Ag2FeO4 [Pnma, No. 62] / r²SCAN+U / density: 6.28 g/cm^3 / signed distance to the hull of all other phases (positive above): 196 meV per atom / electronic density of states at the Fermi level N(E_F): 0.30 per eV per atom
Na3Gd3Mg2S8 [C2, No. 5] / PBE / average volume per atom: 22 A^3/atom
K2MgGeS4 [I-4, No. 82] / HSE06 / computed E_g (direct): 4.15 eV
SrMnN2 [I-42d, No. 122] / r2SCAN / density: 5.01 g/cm^3 / cohesive energy of the solid: 4.36 eV/atom / electronic density of states at the Fermi level N(E_F): 0.162 per eV per atom
SrSn2 [Fd-3m, No. 227] / PBE / total magnetic moment per atom: 0.0 μB per atom
LuHfNi2P2 [P63/mmc] / r2SCAN / total magnetic moment per atom: 0.0 μB per atom
Tl2GeBr6 [P-3m1, No. 164] / HSE06 / computed E_g (direct): 1.49 eV
Ca2Ti2O5Cl2 [I4/mmm, No. 139] / HSE06 / computed band gap: 3.7 eV
BiSbTeS2 [P2_1/c, No. 14] / r²SCAN+D4 / computed band gap: 1.1 eV
Zr3Nb6Ga [P4mm, No. 99] / PBE / total magnetic moment per atom: 0.0 μB per atom
AgAsP2S6 [P2_1, No. 4] / HSE06 / computed band gap: 2.7 eV
RbGd2Cl7 [Cmmm, No. 65] / r2SCAN / density: 3.44 g/cm^3 / signed distance to the hull of all other phases (positive above): 36 meV per atom / cohesive energy of the solid: 4.33 eV/atom [measured: RbGd2Cl7 (Pnma): density 3.7 g/cm³ (Ce-doped)]